First-principles data

r2SCAN+rVV10 predicts that pyridine adsorbed on hydroxylated monoclinic ZrO2(-111), with 4.5 bridging OH per nm² (non-dissociative adsorption, θ = 0.75 nm⁻²) has a min. d(N–Zr), adsorbate N to surface Zr of 2.50 Å.